Computed values

1. Si + Pt system (two neutral atoms in free space), lowest electronic state found, head-on collision, by centre-of-mass energy: scalar-relativistic MP2 (remark: not checked against measurements; lacks spin-orbit coupling, which matters here) minimum interatomic separation R_min in a collision at 1 eV 1.575 Å, minimum interatomic separation R_min in a collision at 3 eV 1.534 Å, minimum interatomic separation R_min in a collision at 10 eV 1.431 Å, minimum interatomic separation R_min in a collision at 30 eV 1.268 Å, minimum interatomic separation R_min in a collision at 100 eV 1.039 Å, minimum interatomic separation R_min in a collision at 300 eV 0.810 Å
2. Ag + Cd system (two neutral atoms in free space), lowest electronic state found, head-on collision, by centre-of-mass energy: scalar-relativistic LDA (remark: not checked against measurements) minimum interatomic separation R_min in a collision at 1000 eV 0.708 Å, minimum interatomic separation R_min in a collision at 3000 eV 0.511 Å
3. F + Ta system (two neutral atoms in free space), lowest electronic state found, head-on collision, by centre-of-mass energy: scalar-relativistic MP2 (remark: not checked against measurements; lacks spin-orbit coupling, which matters here) minimum interatomic separation R_min in a collision at 1 eV 1.371 Å, minimum interatomic separation R_min in a collision at 3 eV 1.334 Å, minimum interatomic separation R_min in a collision at 10 eV 1.242 Å, minimum interatomic separation R_min in a collision at 30 eV 1.096 Å, minimum interatomic separation R_min in a collision at 100 eV 0.885 Å
4. an isolated pair of neutral Zn and Tl atoms, lowest electronic state found, head-on collision, by centre-of-mass energy: scalar-relativistic CCSD(T) (remark: not checked against measurements) minimum interatomic separation R_min in a collision at 300 eV 0.916 Å
5. Se + Hg system (two neutral atoms in free space), lowest electronic state found, head-on collision, by centre-of-mass energy: scalar-relativistic MP2 (remark: not checked against measurements) minimum interatomic separation R_min in a collision at 1000 eV 0.698 Å, minimum interatomic separation R_min in a collision at 3000 eV 0.511 Å
6. Ca + Mn system (two neutral atoms in free space), lowest electronic state found, head-on collision, by centre-of-mass energy: scalar-relativistic MP2 (remark: not checked against measurements; less sure, as one determinant describes the pair poorly) minimum interatomic separation R_min in a collision at 3 eV 2.125 Å
7. Ge + Pd system (two neutral atoms in free space), lowest electronic state found, head-on collision, by centre-of-mass energy: scalar-relativistic r²SCAN (remark: not checked against measurements) minimum interatomic separation R_min in a collision at 1000 eV 0.627 Å, minimum interatomic separation R_min in a collision at 3000 eV 0.454 Å
8. Na + Mg system (two neutral atoms in free space), lowest electronic state found, head-on collision, by centre-of-mass energy: scalar-relativistic PBE0 (remark: not checked against measurements) minimum interatomic separation R_min in a collision at 1 eV 2.255 Å, minimum interatomic separation R_min in a collision at 3 eV 1.856 Å, minimum interatomic separation R_min in a collision at 10 eV 1.351 Å, minimum interatomic separation R_min in a collision at 30 eV 1.043 Å, minimum interatomic separation R_min in a collision at 100 eV 0.788 Å, minimum interatomic separation R_min in a collision at 300 eV 0.541 Å
9. Mg + Xe system (two neutral atoms in free space), lowest electronic state found, head-on collision, by centre-of-mass energy: scalar-relativistic PBE0 (remark: not checked against measurements) minimum interatomic separation R_min in a collision at 1 eV 2.632 Å, minimum interatomic separation R_min in a collision at 3 eV 2.200 Å, minimum interatomic separation R_min in a collision at 10 eV 1.782 Å, minimum interatomic separation R_min in a collision at 30 eV 1.426 Å, minimum interatomic separation R_min in a collision at 100 eV 1.052 Å, minimum interatomic separation R_min in a collision at 300 eV 0.788 Å
10. Os + Pb system (two neutral atoms in free space), lowest electronic state found, head-on collision, by centre-of-mass energy: scalar-relativistic PBE0 (remark: not checked against measurements) minimum interatomic separation R_min in a collision at 300 eV 1.042 Å, minimum interatomic separation R_min in a collision at 1000 eV 0.792 Å, minimum interatomic separation R_min in a collision at 3000 eV 0.596 Å
11. an isolated pair of neutral K and Cr atoms, lowest electronic state found, head-on collision, by centre-of-mass energy: scalar-relativistic PBE0 (remark: not checked against measurements) minimum interatomic separation R_min in a collision at 1000 eV 0.4834 Å, minimum interatomic separation R_min in a collision at 3000 eV 0.323 Å
12. Cu + Ir system (two neutral atoms in free space), lowest electronic state found, head-on collision, by centre-of-mass energy: scalar-relativistic Hartree-Fock (remark: not checked against measurements; lacks spin-orbit coupling, which matters here) minimum interatomic separation R_min in a collision at 1 eV 2.065 Å, minimum interatomic separation R_min in a collision at 3 eV 1.887 Å, minimum interatomic separation R_min in a collision at 10 eV 1.633 Å, minimum interatomic separation R_min in a collision at 30 eV 1.371 Å, minimum interatomic separation R_min in a collision at 100 eV 1.098 Å
13. V + Lu system (two neutral atoms in free space), lowest electronic state found, head-on collision, by centre-of-mass energy: scalar-relativistic PBE0 (remark: not checked against measurements) minimum interatomic separation R_min in a collision at 1000 eV 0.616 Å, minimum interatomic separation R_min in a collision at 3000 eV 0.443 Å
14. Al + Ga system (two neutral atoms in free space), lowest electronic state found, head-on collision, by centre-of-mass energy: scalar-relativistic PBE0 (remark: not checked against measurements) minimum interatomic separation R_min in a collision at 1000 eV 0.4614 Å, minimum interatomic separation R_min in a collision at 3000 eV 0.307 Å
15. an isolated pair of neutral H and Lu atoms, lowest electronic state found, head-on collision, by centre-of-mass energy: scalar-relativistic MP2 (remark: not checked against measurements) minimum interatomic separation R_min in a collision at 1000 eV 0.2205 Å, minimum interatomic separation R_min in a collision at 3000 eV 0.1266 Å
16. Ga + Cs system (two neutral atoms in free space), lowest electronic state found, head-on collision, by centre-of-mass energy: scalar-relativistic Hartree-Fock (remark: not checked against measurements) minimum interatomic separation R_min in a collision at 1000 eV 0.660 Å, minimum interatomic separation R_min in a collision at 3000 eV 0.4669 Å
17. Ru + La system (two neutral atoms in free space), lowest electronic state found, head-on collision, by centre-of-mass energy: scalar-relativistic MP2 (remark: not checked against measurements) minimum interatomic separation R_min in a collision at 30 eV 1.395 Å, minimum interatomic separation R_min in a collision at 100 eV 1.183 Å, minimum interatomic separation R_min in a collision at 300 eV 0.966 Å, minimum interatomic separation R_min in a collision at 1000 eV 0.716 Å
18. an isolated pair of neutral Mo and Xe atoms, lowest electronic state found, head-on collision, by centre-of-mass energy: scalar-relativistic MP2 (remark: not checked against measurements) minimum interatomic separation R_min in a collision at 3000 eV 0.512 Å
19. Mg + Ba system (two neutral atoms in free space), lowest electronic state found, head-on collision, by centre-of-mass energy: scalar-relativistic LDA (remark: not checked against measurements) minimum interatomic separation R_min in a collision at 1 eV 2.679 Å, minimum interatomic separation R_min in a collision at 3 eV 2.219 Å, minimum interatomic separation R_min in a collision at 10 eV 1.782 Å, minimum interatomic separation R_min in a collision at 30 eV 1.436 Å, minimum interatomic separation R_min in a collision at 100 eV 1.059 Å, minimum interatomic separation R_min in a collision at 300 eV 0.783 Å
20. Cl + Hg system (two neutral atoms in free space), lowest electronic state found, head-on collision, by centre-of-mass energy: scalar-relativistic CCSD(T) (remark: not checked against measurements) minimum interatomic separation R_min in a collision at 1 eV 1.939 Å, minimum interatomic separation R_min in a collision at 3 eV 1.819 Å, minimum interatomic separation R_min in a collision at 10 eV 1.614 Å, minimum interatomic separation R_min in a collision at 30 eV 1.377 Å, minimum interatomic separation R_min in a collision at 100 eV 1.093 Å, minimum interatomic separation R_min in a collision at 300 eV 0.853 Å
21. Se + I system (two neutral atoms in free space), lowest electronic state found, head-on collision, by centre-of-mass energy: scalar-relativistic r²SCAN (remark: not checked against measurements) minimum interatomic separation R_min in a collision at 1 eV 1.963 Å, minimum interatomic separation R_min in a collision at 3 eV 1.880 Å, minimum interatomic separation R_min in a collision at 10 eV 1.709 Å, minimum interatomic separation R_min in a collision at 30 eV 1.485 Å, minimum interatomic separation R_min in a collision at 100 eV 1.189 Å, minimum interatomic separation R_min in a collision at 300 eV 0.925 Å
22. Ca + Ag system (two neutral atoms in free space), lowest electronic state found, head-on collision, by centre-of-mass energy: scalar-relativistic MP2 (remark: not checked against measurements) minimum interatomic separation R_min in a collision at 1 eV 2.038 Å, minimum interatomic separation R_min in a collision at 3 eV 1.869 Å, minimum interatomic separation R_min in a collision at 10 eV 1.604 Å, minimum interatomic separation R_min in a collision at 30 eV 1.342 Å, minimum interatomic separation R_min in a collision at 100 eV 1.054 Å, minimum interatomic separation R_min in a collision at 300 eV 0.815 Å
23. an isolated pair of neutral Ta and Pt atoms, lowest electronic state found, head-on collision, by centre-of-mass energy: scalar-relativistic r²SCAN (remark: not checked against measurements; lacks spin-orbit coupling, which matters here) minimum interatomic separation R_min in a collision at 1 eV 1.754 Å, minimum interatomic separation R_min in a collision at 3 eV 1.709 Å, minimum interatomic separation R_min in a collision at 10 eV 1.601 Å, minimum interatomic separation R_min in a collision at 30 eV 1.438 Å, minimum interatomic separation R_min in a collision at 100 eV 1.212 Å
24. S + Tc system (two neutral atoms in free space), lowest electronic state found, head-on collision, by centre-of-mass energy: scalar-relativistic LDA (remark: not checked against measurements) minimum interatomic separation R_min in a collision at 1000 eV 0.540 Å, minimum interatomic separation R_min in a collision at 3000 eV 0.3689 Å
25. Se + Lu system (two neutral atoms in free space), lowest electronic state found, head-on collision, by centre-of-mass energy: scalar-relativistic ωB97M-V (remark: not checked against measurements) minimum interatomic separation R_min in a collision at 1 eV 1.850 Å, minimum interatomic separation R_min in a collision at 3 eV 1.787 Å, minimum interatomic separation R_min in a collision at 10 eV 1.639 Å, minimum interatomic separation R_min in a collision at 30 eV 1.422 Å, minimum interatomic separation R_min in a collision at 100 eV 1.144 Å, minimum interatomic separation R_min in a collision at 300 eV 0.902 Å
26. Ne + Au system (two neutral atoms in free space), lowest electronic state found, head-on collision, by centre-of-mass energy: scalar-relativistic ωB97M-V (remark: not checked against measurements) minimum interatomic separation R_min in a collision at 1000 eV 0.529 Å, minimum interatomic separation R_min in a collision at 3000 eV 0.3612 Å
27. Fe + As system (two neutral atoms in free space), lowest electronic state found, head-on collision, by centre-of-mass energy: scalar-relativistic r²SCAN (remark: not checked against measurements) minimum interatomic separation R_min in a collision at 1000 eV 0.549 Å, minimum interatomic separation R_min in a collision at 3000 eV 0.3866 Å
28. an isolated pair of neutral Tc and Pb atoms, lowest electronic state found, head-on collision, by centre-of-mass energy: scalar-relativistic PBE0 (remark: not checked against measurements; lacks spin-orbit coupling, which matters here) minimum interatomic separation R_min in a collision at 1 eV 2.054 Å, minimum interatomic separation R_min in a collision at 3 eV 1.964 Å, minimum interatomic separation R_min in a collision at 10 eV 1.785 Å, minimum interatomic separation R_min in a collision at 30 eV 1.551 Å, minimum interatomic separation R_min in a collision at 100 eV 1.257 Å
29. isolated W⁰–W⁰ atom pair, lowest electronic state found, head-on collision, by centre-of-mass energy: scalar-relativistic LDA (remark: not checked against measurements; lacks spin-orbit coupling, which matters here) minimum interatomic separation R_min in a collision at 1 eV 1.616 Å, minimum interatomic separation R_min in a collision at 3 eV 1.583 Å, minimum interatomic separation R_min in a collision at 10 eV 1.505 Å, minimum interatomic separation R_min in a collision at 30 eV 1.374 Å, minimum interatomic separation R_min in a collision at 100 eV 1.176 Å
30. Zn + Au system (two neutral atoms in free space), lowest electronic state found, head-on collision, by centre-of-mass energy: scalar-relativistic LDA (remark: not checked against measurements) minimum interatomic separation R_min in a collision at 1000 eV 0.666 Å, minimum interatomic separation R_min in a collision at 3000 eV 0.492 Å
31. Cu + Os system (two neutral atoms in free space), lowest electronic state found, head-on collision, by centre-of-mass energy: scalar-relativistic ωB97M-V (remark: not checked against measurements) minimum interatomic separation R_min in a collision at 300 eV 0.866 Å, minimum interatomic separation R_min in a collision at 1000 eV 0.654 Å, minimum interatomic separation R_min in a collision at 3000 eV 0.480 Å
32. N + S system (two neutral atoms in free space), lowest electronic state found, head-on collision, by centre-of-mass energy: scalar-relativistic MP2 (remark: not checked against measurements) minimum interatomic separation R_min in a collision at 1000 eV 0.3174 Å, minimum interatomic separation R_min in a collision at 3000 eV 0.1874 Å